Computed values

With WC, we obtain for an As1 Ba1 Cd1 F1(100) slab (space group P4/nmm) (6.6 Å film) (remark: doubtful: it includes the strain energy of another functional's geometry) a surface energy of 0.8 J/m². Calculations on the (110) surface of B2CS (space group I-42d) (7.3 Å film) with MACE-MPA-0+D3(BJ) (machine-learned potential) yield a surface energy of 1.1 J/m². Calculations on the (100) surface of Pd2Si (space group P4/nmm) (3.7 Å film) with TM (remark: doubtful: it includes the strain energy of another functional's geometry) yield a surface energy of 1.6 J/m². With r2SCAN+SOC, we obtain for the (010) surface of ScAsTe (space group Pnma) (5.8 Å film) (remark: doubtful: it includes the strain energy of another functional's geometry) a surface energy of 1.0 J/m². With HISS, we obtain for the (10-10) surface of HfPdSi (space group P-62m) (7.6 Å film) (remark: doubtful: it includes the strain energy of another functional's geometry) a surface energy of 2.1 J/m². Calculations on a Pd5 Zn1(10-10) slab (space group P-62m) (16.3 Å film) with PET-MAD-S 1.6 (machine-learned potential) yield a surface energy of 1.8 J/m². Calculations on a Fe1 Pt6 V2(10-10) slab (space group P-62m) (12.7 Å film) with DFT (r2SCAN) (remark: not the ground state) yield a surface energy of 2.1 J/m². Calculations on the (11-20) surface of delafossite ScAgO2 (space group R-3m) (4.8 Å film) with hybrid DFT (HSE06) yield a surface energy of 1.2 J/m². With r2SCAN+SOC, we obtain for the (100) surface of NaAcPb2S4 (space group I4/mmm) (11.8 Å film) (remark: doubtful: it includes the strain energy of another functional's geometry) a surface energy of 0.3 J/m². With WC, we obtain for the (100) surface of TiCu3 (space group Pmmn) (8.5 Å film) (remark: doubtful: it includes the strain energy of another functional's geometry) a surface energy of 2.2 J/m². With DFT (LDA), we obtain for an As1 Mg1 Ru1(10-10) slab (space group P-62m) (17.3 Å film) (remark: doubtful: it includes the strain energy of another functional's geometry) a surface energy of 1.6 J/m². With r2SCAN+SOC, we obtain for the (110) surface of TiIrZn2 (space group F-43m) (8.6 Å film) (remark: doubtful: the cells may differ in a second way, such as a distortion that only some of them made, so their differences needn't come from the stated change) a surface energy of 1.7 J/m². Calculations on a Nb4 O5(001) slab (space group P4_2/nmc) (9.6 Å film) with PET-OMat-S (machine-learned potential) yield a surface energy of 1.7 J/m². Calculations on a Ba1 F6 Mo1(11-20) slab (space group R-3m) (11.2 Å film) with r2SCAN+D3(BJ)-ATM yield a surface energy of 0.2 J/m². Calculations on a pentamagnesium digallide(001) slab (space group C2/c) (4.5 Å film) with DFT (r2SCAN) (remark: doubtful: it includes the strain energy of another functional's geometry) yield a surface energy of 0.8 J/m². With DFT-PBEsol, we obtain for a Mo4 Ta2 Ti1 W2(100) slab (space group C2/m) (19.2 Å film) a surface energy of 3.4 J/m².